| formula | symmetry | method | result |
|---|---|---|---|
| LiGaAl | No. 63 | GGA-PBE | calculated density 3.51 g/cm3; energy above the lowest-energy combination of other phases 24 meV atom⁻¹; atomization energy per atom 2.75 eV atom⁻¹; density of states at the Fermi energy 0.25 per eV per atom |
| LuHg3 | No. 63 | GGA-PBEsol | coherence length ξ of the defect-free superconductor 1086 nm; electron–phonon coupling constant times mean square phonon energy 33 meV²; London penetration depth λ_L in the clean limit 42 nm; ω_log 6.5 meV |
| PtSbTe | P213 | isotropic Eliashberg theory in PBEsol | superconducting T_c within the isotropic approximation to Eliashberg theory 1.0 K |
| PbBiTe | P-3m1 | r2SCAN+rVV10 | calculated density 8.30 g/cm3; atomization energy per atom 2.92 eV atom⁻¹; density of states at the Fermi energy 0.033 per eV per atom |